Calculations on Ca$_2$AlSb [Amm2, No. 38] with LDA yield a lowest Γ-point phonon frequency excluding acoustic modes (imaginary reported as negative) of 85.88 cm^-1. With PET-OMAD-S (machine-learned potential), we obtain for ordered Cd$_{0.5}$Zn$_{0.5}$O [P3m1, No. 156] (-0.75% biaxial strain in the (0001) plane) a lowest Γ-point phonon frequency excluding acoustic modes (imaginary reported as negative) of 63.15 cm^-1.